## KLuS$_2$ (#166)
r²SCAN results
per-axis rms displacement of K atoms from equilibrium at 298 K: 0.119 angstrom
per-axis rms displacement of Lu atoms from equilibrium at 298 K: 0.084 angstrom
per-axis rms displacement of S atoms from equilibrium at 298 K: 0.088 angstrom

## CuGa5O8 (F-43m)
r²SCAN results
per-axis rms displacement of Cu atoms from equilibrium at 298 K: 0.112 angstrom
per-axis rms displacement of Ga atoms from equilibrium at 298 K: 0.069 angstrom
per-axis rms displacement of O atoms from equilibrium at 298 K: 0.073 angstrom

## rock-salt CaSe (Fm-3m)
r2SCAN+rVV10 results
per-axis rms displacement of Ca atoms from equilibrium at 298 K: 0.095 angstrom
per-axis rms displacement of Se atoms from equilibrium at 298 K: 0.089 angstrom

## RbAlF4 (Pmmn)
r²SCAN results
per-axis rms displacement of Rb atoms from equilibrium at 298 K: 0.128 angstrom
per-axis rms displacement of Al atoms from equilibrium at 298 K: 0.075 angstrom
per-axis rms displacement of F atoms from equilibrium at 298 K: 0.117 angstrom

## SnGeO3 (R-3)
r2SCAN+rVV10 results
per-axis rms displacement of Sn atoms from equilibrium at 298 K: 0.086 angstrom
per-axis rms displacement of Ge atoms from equilibrium at 298 K: 0.077 angstrom
per-axis rms displacement of O atoms from equilibrium at 298 K: 0.088 angstrom

## Heusler Co$_2$MnSb
r²SCAN results
per-axis rms displacement of Co atoms from equilibrium at 298 K: 0.066 angstrom
per-axis rms displacement of Mn atoms from equilibrium at 298 K: 0.067 angstrom
per-axis rms displacement of Sb atoms from equilibrium at 298 K: 0.060 angstrom

## gadolinium zinc aluminum sulfide Gd3ZnAlS7 (P63)
r²SCAN results
per-axis rms displacement of Gd atoms from equilibrium at 298 K: 0.094 angstrom
per-axis rms displacement of Zn atoms from equilibrium at 298 K: 0.124 angstrom
per-axis rms displacement of Al atoms from equilibrium at 298 K: 0.089 angstrom
per-axis rms displacement of S atoms from equilibrium at 298 K: 0.094 angstrom

## CaRu2O6 (Pnma)
r²SCAN results
per-axis rms displacement of Ca atoms from equilibrium at 298 K: 0.077 angstrom
per-axis rms displacement of Ru atoms from equilibrium at 298 K: 0.055 angstrom
per-axis rms displacement of O atoms from equilibrium at 298 K: 0.075 angstrom